Calculated properties

When CH2CH2OH adsorbed on Ir(111) precovered with 1.9 hfac per nm² (1.61 nm² cell, hfac: hexafluoroacetylacetonate) is calculated with rev-vdW-DF2, the shortest bond from adsorbate C to surface Ir is 2.13 Å, the shortest bond from adsorbate O to surface Ir is 2.15 Å, the longest C-H bond length within the adsorbate is 1.11 Å, the C-C bond length within the adsorbate is 1.51 Å, the C-O bond length within the adsorbate is 1.47 Å and the O-H bond length within the adsorbate is 0.99 Å.